Compound & Symmetry & Functional & Formation energy [eV per atom] \\
\hline
hexagonal Mg2TiZn6 & P6/mmm, #191 & r²SCAN & -0.1 \\
orthorhombic MgMnO(AsO4) & P212121, #19 & r²SCAN+U & -2.0 \\
monoclinic Ba4SeSI2 & P2/m, #10 & r²SCAN+rVV10 & -2.0 \\
monoclinic Cs4Ge(P2S6)2 & C2/c, #15 & r²SCAN+rVV10 & -0.8 \\
C24H32FeN8O4 & P-1 & r²SCAN+rVV10 & -0.2 \\
monoclinic GdYb2VO6 & C2/m, #12 & r²SCAN+U & -3.2 \\
monoclinic Fe2SnSb2 & C2/c, #15 & r²SCAN & 0.2 \\
PtIrTe6 & R-3 & r²SCAN+rVV10 & -0.2 \\
C11H13NO2 & C2 & r²SCAN+rVV10 & -0.2 \\
cubic K4HgPu3O12 & Im-3m, #229 & r²SCAN & -2.3 \\
monoclinic CsC3N3Se3 & C2/c, #15 & r²SCAN+rVV10 & 0.1 \\
TiMoAs2 & P-3m1 & r²SCAN & -0.6 \\
orthorhombic Na2RaCl4 & Cmcm, #63 & r²SCAN+rVV10 & -2.4 \\
tetragonal HfZn2Ge & P4/mmm, #123 & r²SCAN & -0.3 \\
triclinic Cu4ZnW5O20 & P1, #1 & r²SCAN+U & -1.8 \\
PdRh2Te6 & P-31m & r²SCAN+rVV10 & -0.4 \\
monoclinic TlBa2ReN4 & P21/m, #11 & r²SCAN & -0.8 \\
Bi2OSF2 & Pmc21 & r²SCAN+rVV10 & -1.7 \\
monoclinic La6Ni3Zn & P21/m, #11 & r²SCAN & -0.2 \\
V5W4Fe & P4/mmm & r²SCAN & -0.1 \\
hexagonal Hf6GeBi2 & P-62m, #189 & r²SCAN & -0.4 \\
monoclinic KMnGeF5 & C2/c, #15 & r²SCAN+U & -2.6 \\
rhombohedral Nb6C3N & R3, #146 & r²SCAN & -0.7 \\
monoclinic Ag4Al7 & Cm, #8 & r²SCAN & 0.0 \\